First-principles data

cubic Pb₄MgLi₃ [No. 229]
functional: r²SCAN
logarithmic mean energy of the phonons that couple in r2SCAN: 5.3 meV
London penetration depth without defects in r2SCAN: 32 nm
coherence length without defects in r2SCAN: 291 nm
spread of the superconducting gap over the Fermi surface in r2SCAN: 30 %
product of λ and the phonons' mean square energy in r2SCAN: 91 meV²

cubic BeTcSc₂ [No. 225]
functional: r²SCAN
logarithmic mean energy of the phonons that couple in r2SCAN: 20.1 meV
London penetration depth without defects in r2SCAN: 51 nm
coherence length without defects in r2SCAN: 104 nm
spread of the superconducting gap over the Fermi surface in r2SCAN: 9 %
product of λ and the phonons' mean square energy in r2SCAN: 437 meV²

tetragonal AgPd₂H₂ [No. 139]
functional: r²SCAN
logarithmic mean energy of the phonons that couple in r2SCAN: 24.8 meV
London penetration depth without defects in r2SCAN: 54 nm
coherence length without defects in r2SCAN: 12 nm
spread of the superconducting gap over the Fermi surface in r2SCAN: 64 %
product of λ and the phonons' mean square energy in r2SCAN: 1800 meV²

tetragonal CuPd₂H₂ [No. 139]
functional: r²SCAN
logarithmic mean energy of the phonons that couple in r2SCAN: 38.6 meV
London penetration depth without defects in r2SCAN: 44 nm
coherence length without defects in r2SCAN: 152 nm
spread of the superconducting gap over the Fermi surface in r2SCAN: 95 %
product of λ and the phonons' mean square energy in r2SCAN: 1657 meV²

tetragonal Nb₄BaO₆ [No. 123]
functional: r²SCAN
logarithmic mean energy of the phonons that couple in r2SCAN: 29.5 meV
product of λ and the phonons' mean square energy: 352 meV²

Pt2HgCd [P4/mmm]
functional: r²SCAN
logarithmic mean energy of the phonons that couple in r2SCAN: 8.7 meV
product of λ and the phonons' mean square energy: 19 meV²

Li4RhH4 [I4/m]
functional: r²SCAN
logarithmic mean energy of the phonons that couple in r2SCAN: 42.7 meV
product of λ and the phonons' mean square energy in r2SCAN: 2027 meV²
thermodynamic critical field at 0 K: 0 mT

orthorhombic Au₂PtNiBa₄ [No. 25]
functional: r²SCAN
logarithmic mean energy of the phonons that couple in r2SCAN: 6.9 meV
product of λ and the phonons' mean square energy: 23 meV²

tetragonal TcTi₄ [No. 87]
functional: r²SCAN
logarithmic mean energy of the phonons that couple in r2SCAN: 19.7 meV
London penetration depth without defects in r2SCAN: 69 nm
coherence length without defects in r2SCAN: 22 nm
spread of the superconducting gap over the Fermi surface in r2SCAN: 36 %
product of λ and the phonons' mean square energy in r2SCAN: 393 meV²
thermodynamic critical field at 0 K: 166 mT

tetragonal Sn₃PdBa [No. 107]
functional: r²SCAN
logarithmic mean energy of the phonons that couple in r2SCAN: 10.3 meV
product of λ and the phonons' mean square energy in r2SCAN: 53 meV²

NaLuRhH6 [F-43m]
functional: r²SCAN
logarithmic mean energy of the phonons that couple in r2SCAN: 46.5 meV
London penetration depth without defects in r2SCAN: 73 nm
coherence length without defects in r2SCAN: 781 nm
product of λ and the phonons' mean square energy in r2SCAN: 4316 meV²